DFT results

- dehydrated surface of amorphous SiO2 bearing strained, exposed Si centers and 1.4 free OH groups per square nanometer, reaction [C6H5N]H* + HfCl4 → [C6H5N]HfCl3* + HCl at a full inhibitor layer of aniline (bound by aniline → C6H6N* + H*; 1.4 per nm²), supercell area 1.45 nm², p_gas = 10 Pa: transition-state theory on rev-vdW-DF2//r2SCAN+rVV10 (remark: not checked against measurements; from a constrained structure, not a true saddle; one patch of a glass that a learned potential made; the slab has a lower form; with estimated vibrations) log10 of the rate constant from the adsorbed state in s⁻¹ at 250 °C -0.3
- AlH3Br* dissociation to AlH3* + Br* at the (110) surface of tungsten: RPBE//rev-vdW-DF2 (remark: this method puts whole depositions too far uphill) reaction energy for separately adsorbed reactants and products 0.03 eV
- amorphous In-Ga-Zn-O (In:Ga:Zn = 1:3:6), O atom (bonded to 2 Ga and 1 Zn; 3.30 Å from the defect) at an O vacancy (charge +2; the missing O was bonded to 1 Ga and 3 Zn; nearest metals Zn at 2.1 Å, Ga at 2.3 Å, Zn at 2.5 Å, Zn at 2.6 Å and Zn at 3.1 Å): r2SCAN (remark: not checked against measurements; a learned potential made the glass; includes a lasting rearrangement of the glass; without the cell's charged background, about 0.2 eV higher per unit of positive charge; with the core hole its sign may differ) O 1s binding energy shift in the initial-state approximation, relative to the O mean in the pristine film -0.03 eV, initial-state contribution to the O 1s binding energy shift, referenced to the same atom with no defect present -0.20 eV
- low-density a-InGaZnO4 model with ρ = 5.53 g·cm⁻³, O atom (of a hydroxyl; neighbours Ga at 1.91 Å (which has 5 O), In at 2.18 Å (5 O); H at 0.973 Å; 0.97 Å from the defect) at interstitial H (charge -1; as a hydroxyl; nearest metals Ga at 2.4 Å, In at 2.8 Å, In at 2.8 Å, Ga at 2.9 Å and Zn at 2.9 Å): HSE06 ΔSCF on r2SCAN geometries (remark: a learned potential made the glass; it may ionize in a larger cell; metals trap two of the electrons, and in HSE06 such forms are almost never as stable as charge +1; includes a lasting rearrangement of the glass; without the cell's charged background, about 0.2 eV higher per unit of positive charge) O 1s core-level binding energy shift relative to the O average in the defect-free film 0.86 eV
- splitting of surface-bound Ir(CH2CCH2) into one iridium adatom and adsorbed CH2CCH2 on the silicon-terminated (011) face of IrSi (unit-cell edges b < a < c): optB88-vdW//rev-vdW-DF2 (remark: the same calculation in rev-vdW-DF2 missed its lab check; DFT didn't follow the whole path) activation energy from the adsorbed reactant 1.10 eV
- tetragonal P42/nmc HfO2 with Y substituting 6.25% of the cation sites and charge-compensating vacancies on 1.56% of the O sites, coherent with the (111) plane of the polar phase at 0% biaxial strain, in its own most stable orientation, one SQS supercell (Hf30Y2O63): r2SCAN+rVV10 (remark: this method missed its lab check; the tetragonal cell is distorted, and is tetragonal only on average) mean static relative permittivity at constant strain 45.5, zero-frequency out-of-plane permittivity, strain-clamped, with the fourfold axis roughly 55° from the film normal 38.4, smallest principal component of the clamped static dielectric tensor 19.3, ε2^S (static, ε1^S ≤ ε2^S ≤ ε3^S, principal values) 42.5, largest principal static relative permittivity ε^S 74.9
- 2H-WSe2 (space group P63/mmc), Ti on W's site, 2H polytype, at the measured lattice, charge -2, atom: Se with 1 Ti at 2.52 Å and 2 W at 2.53 Å, 2.5 Å from the defect: HSE06 ΔSCF on r2SCAN geometries (remark: such values missed their lab check, which had only other elements) EB(Se 3d) − EB(Se 3d, perfect crystal) -1.27 eV
- F-adsorbed AlN(10-10) (θ = 6.5 F/nm², initially adsorbate-free surface), 0.93 nm^2 surface supercell: RPBE//r2SCAN+rVV10 (remark: a rebuilt layer, which a real surface needn't reach) change in the vacuum level from the unmodified surface, with potentials aligned deep in the slab 1.09 eV
- bare Mo(110) slab, C atom (bonded to H, N and C) of intact adsorbed pyridine, adsorbate coverage of 0.89 per nm²: RPBE ΔSCF on r2SCAN+rVV10 geometries (remark: not checked against measurements) core-level C 1s binding-energy shift (relative to C bonded to H, N and C in gaseous pyridine, after adding the adsorbate-free surface's work function) -1.65 eV
- initially bare cubic TaN(100), after adsorbing 10.4 F per nm², 0.77 nm² cell: r2SCAN+rVV10 (remark: r2SCAN+rVV10's magnetism here may be an artefact; the slab may be too thin; the starting surface has a lower form) number of cleaved back bonds in the supercell 0.0
- the gas-phase dissociation Ni(C2H4)⁺ → Ni⁺ + C2H4: ωB97M-V//ωB97X-D3(BJ) (remark: not checked against measurements; unsure, as CCSD(T) disagrees) energy change on dissociation at 0 K 2.15 eV
- RuF4 adsorbed on Al-terminated RuAl(100) precovered with 9.3 Al per nm², 1.07 nm² cell: optB88-vdW//rev-vdW-DF2 (remark: the same calculation in rev-vdW-DF2 missed its lab check on clean surfaces; an adsorbed state may be short-lived) adsorbate binding energy (negative = attractive) -7.03 eV, ΔΔE_ads vs. clean surface (positive = weaker binding) 1.59 eV
- gas-phase dissociative electron attachment e⁻ + MgCp(NHMe) → MgCp⁻ + NHMe: PBE0-D3(BJ)//ωB97X-D3(BJ) (remark: not checked against measurements) minimum energy thermochemically required for the reaction at 0 K 2.04 eV
- a free-standing (111) film of 5 cation layers cut from polar orthorhombic (Pca21) HfO2, polar axis c, 1×2 cell, with 1 × (OH⁻ added on the positive face and H⁺ added on the negative face) per 90 Å² cell: r2SCAN+rVV10 (remark: not checked against measurements) layer-resolved ECoN, cation layer 1 from the positive (P+) polar surface 5.9, layer-resolved ECoN, cation layer 2 from the positive (P+) polar surface 6.7, layer-resolved ECoN, cation layer 3 from the positive (P+) polar surface 6.8, layer-resolved ECoN, cation layer 4 from the positive (P+) polar surface 6.8, layer-resolved ECoN, cation layer 5 from the positive (P+) polar surface 5.8
- perovskite SrTiO3:Zr (2 Zr_Ti per 8 f.u.), one quasi-random cell, stress-free, space group Cmc21, pseudocubic axes a ≤ b ≤ c, single domain at 0 K and fixed strain: LDA (remark: the same calculation in r2SCAN+rVV10 missed its lab check; a very soft mode makes the permittivity uncertain along one axis; functionals disagree over twofold along one direction; the cell is polar, so this may be a frozen ferroelectric's response; its symmetry isn't settled; omits the quantum motion that keeps real SrTiO3 non-polar) lower bound on the mean static permittivity 410, lower bound on the static permittivity along a 580, lower bound on the static permittivity along b 580, static relative permittivity along the c axis 59.2
- *NbI5 + *SiI3 → *NbI4 + *SiI4 on Si-terminated NbSi2(10-12): r2SCAN+rVV10//rev-vdW-DF2 (remark: this method puts whole depositions too far uphill; the surface itself rearranges) reaction energy for separately adsorbed reactants and products -0.13 eV
- V_O in a-In-Ga-Zn-O (In:Ga:Zn = 2:3:1), average over samples: HSE06 (remark: a learned potential made the glass; not checked against measurements) long-range migration barrier from the lowest-energy site, charge state +2 1.56 eV
- gas-phase reaction Al(iPr-amd)(C2H5)2 → Al(CH3CH(CH3)NC(CH2)NCH(CH3)CH3)(C2H5) + C2H6, iPr-amd: N,N'-diisopropylacetamidinate: rev-vdW-DF2//PBE0-D3(BJ) (remark: not checked against measurements) heat of reaction, ΔH, at 298 K 127.2 kJ mol⁻¹
- rutile TiO2 with 2 Ti replaced by Si in a supercell of 8 formula units, SQS, no configurational averaging, zero stress, space group: Cm, axes: ideal rutile cell, a ≤ b: r2SCAN+rVV10 (remark: not checked against measurements; the cell is polar, so this may be a frozen ferroelectric's response; undoped rutile TiO2 comes out much too soft; includes local shifts around the defects) P_ionic from formal oxidation states 4.1 μC cm⁻²
- CuAl2 (space group I4/mcm), He_i diffusion, parallel to [001], where diffusion is fastest: PBEsol + harmonic transition-state theory on rescaled r2SCAN geometries and vibrations (remark: not checked against measurements; most of the impurity would be trapped at vacancies, so a measured diffusivity would be lower) base-10 logarithm of the diffusivity D (m²/s) at 100 °C -15.3, base-10 logarithm of the diffusivity D (m²/s) at 400 °C -11.3, base-10 logarithm of the diffusivity D (m²/s) at 800 °C -9.4, apparent activation energy of the diffusion coefficient at 400 °C 0.67 eV, log₁₀ of the diffusivity prefactor in m²/s at 400 °C -6.3
- gas-phase reaction ScCl3(C2H4) → ScCl3 + C2H4: ωB97M(2)//PBE0-D3(BJ) (remark: not checked against measurements) bond dissociation enthalpy, ΔH_298 81.7 kJ mol⁻¹
- surface reaction MoO(NH2)Cl2(ads) + H(ads) → MoO(NH2)Cl(ads) + HCl(ads) on Mo/N-terminated β-Mo2N(001): rev-vdW-DF2 (remark: this method puts whole depositions too far uphill) reaction energy for separately adsorbed reactants and products 2.27 eV
- gas-phase DEA reaction InHBr2 + e⁻ → InBr2⁻ + H: CCSD(T)//ωB97X-D3(BJ) (remark: not checked against measurements) minimum energy thermochemically required for the reaction at 0 K -0.57 eV
- gas-phase reaction Al(NMe2)(OiPr)2 → Al(OiPr)2 + NMe2: ωB97M-V//PBE0-D3(BJ) (remark: not checked against measurements) bond dissociation enthalpy, ΔH_298 396.7 kJ mol⁻¹, Gibbs free energy of reaction at 298 K and 1 bar 338 kJ mol⁻¹, Gibbs free energy of reaction at 500 K and 1 bar 298 kJ mol⁻¹, Gibbs free energy of reaction at 700 K and 1 bar 259 kJ mol⁻¹
- amorphous In-Ga-Zn-O (In:Ga:Zn = 4:2:3), O atom (bonded to 1 In, 1 Ga and 1 Zn; 3.22 Å from the defect) at an O vacancy holding one H (charge -1; as H on metal; the missing O was bonded to 1 In, 1 Ga and 1 Zn; nearest metals Ga at 1.4 Å, In at 1.8 Å, Zn at 2.2 Å, In at 3.2 Å and Zn at 3.3 Å): LAK on r2SCAN geometries (remark: such values missed their lab check; a learned potential made the glass; it may ionize in a larger cell; metals trap two of the electrons, and in HSE06 such forms are almost never as stable as charge +1) ¹⁷O quadrupolar coupling constant C_Q 3.06 MHz
- reaction Ti(CH3)Cp2* → TiCp2* + CH3* on Si-terminated C54-TiSi2(111): harmonic transition-state theory on r2SCAN+rVV10//rev-vdW-DF2 (remark: the same calculation in rev-vdW-DF2 missed its lab check on barriers; no saddle, as the path falls straight to the products) log10(kf/s⁻¹) at 200 °C 9.2, log10(kf/s⁻¹) at 300 °C 9.7, log10(kf/s⁻¹) at 400 °C 10.0, log10 of the reverse reaction rate per site in s⁻¹ at unit coverages and 300 °C 6.3
- a Si vacancy near the interface of SiO2 on Si(001) under 1.5% biaxial tension, 2.1 Å into the Si from interface 1, at a site bonded to 4 Si: r2SCAN (remark: one site in one model; the defect moves or rebonds away from this site; includes a wider rearrangement of the stack; a lower state of another sort isn't counted; the same calculation in HSE06 missed its lab check) effective correlation energy U_eff at charge state 0 0.93 eV, effective correlation energy U_eff at charge state -1 0.04 eV
- clean GaN(000-1)-2×2 with Ga adatoms, reaction H2O(g) → OH* + H* (dissociative adsorption; OH goes to the Ga adatom and H to the N rest atom) at an adatom and the nearest rest atom (bare Ga and bare N), 1.05 nm² cell: rev-vdW-DF2//r2SCAN+rVV10 (remark: not checked against measurements) energy of reaction, from isolated reactants to product -2.84 eV
- reaction Ni(tmeda)Cl* → Ni(tmeda)* + Cl* on Ni/Si-terminated NiSi(111), tmeda: tetramethylethylenediamine: harmonic transition-state theory on r2SCAN+rVV10//rev-vdW-DF2 (remark: the same calculation in rev-vdW-DF2 missed its lab check on barriers; no saddle, as the path falls straight to the products) log10(kf/s⁻¹) at 200 °C 12.3, log10(kf/s⁻¹) at 300 °C 12.4, log10(kf/s⁻¹) at 400 °C 12.4, log10 of the reverse reaction rate per site in s⁻¹ at unit coverages and 300 °C 4.6
- Ru(EtCp)(dmpd) adsorbed on Ru(10-15), dmpd: 2,4-dimethylpentadienyl: rev-vdW-DF2 (remark: this method missed its lab check on binding energies) G_ads (harmonic), 10 Pa, 200 °C -2.82 eV, G_ads (harmonic), 10 Pa, 300 °C -2.54 eV, G_ads (harmonic), 10 Pa, 400 °C -2.26 eV
- Al (space group Fm-3m), exchange of a solute Mn atom with a neighboring Al vacancy, hop length 2.83 Å, hop vector (0, 0.5, 0.5) in units of the lattice vectors a, b, c: RPBE + a wind-force scattering model (remark: the same calculation in r2SCAN missed its lab check; the functionals differ widely) K (= Z*w·ρ, j ∥ jump direction, negative along the electron flow) -302 μΩ-cm
- the transition state of the gas-phase ligand exchange SiF4 + AlCl3 → SiClF3 + AlCl2F, singlet path: ωB97X-D3(BJ) incipient Al–F bond distance 1.81 angstrom, MBO(Al···F) for the bond being formed 0.59